First-principles data

When V_O with added S near the a-HfO$_{2}$/a-In$_{2}$O$_{3}$ interface (0.6 Å into the amorphous In2O3 from interface 1) is calculated with HISS (remark: one site in one model; a metastable level in HSE06; the glass itself may hold the carrier; the passivant doesn't stay bonded at the defect; includes a wider rearrangement of the stack; the same calculation in HSE06 missed its lab check), the transition level above valence band of amorphous In2O3 (+6/+4) is 2.85 eV.